{"compound": "CaY", "space_group": "P4/nmm", "method": "r²SCAN", "magnetisation [T]": 0.068, "spin polarisation at Fermi level [%]": -40}
{"compound": "Cs3SrPu2Cl9", "space_group": "P-3m1", "method": "r2SCAN+U", "magnetisation [T]": 0.26}
{"compound": "Ti2MnCoIr2Ga2", "space_group": "P-4m2", "method": "r²SCAN", "magnetisation [T]": 0.19, "spin polarisation at Fermi level [%]": -15}
{"compound": "La3Fe2C6", "space_group": "P21/m", "method": "r²SCAN", "magnetisation [T]": 0.22, "spin polarisation at Fermi level [%]": -59}
{"compound": "KPb2CeBr8", "space_group": "P2/m", "method": "r2SCAN+U", "magnetisation [T]": 0.025}
{"compound": "VPd14Ga", "space_group": "P4/mmm", "method": "r²SCAN", "magnetisation [T]": 0.042, "spin polarisation at Fermi level [%]": 29}
{"compound": "Ce2AgS4", "space_group": "Fdd2", "method": "r²SCAN", "magnetisation [T]": 0.071, "spin polarisation at Fermi level [%]": 99}
{"compound": "double perovskite Ba2CoReO6", "method": "r2SCAN+U", "magnetisation [T]": 0.18}
{"compound": "LiCu2BP2O8(OH)2", "space_group": "C2/c", "method": "r2SCAN+U", "magnetisation [T]": 0.13}
{"compound": "Rb3La2UTe6", "space_group": "C2/m", "method": "r2SCAN+rVV10", "magnetisation [T]": 0.073}
{"compound": "CrMn2Fe6", "space_group": "C2/m", "method": "r²SCAN", "magnetisation [T]": 1.97, "spin polarisation at Fermi level [%]": -32}
{"compound": "VCrPt2", "space_group": "P4/mmm", "method": "r²SCAN", "magnetisation [T]": 0.27, "spin polarisation at Fermi level [%]": -21}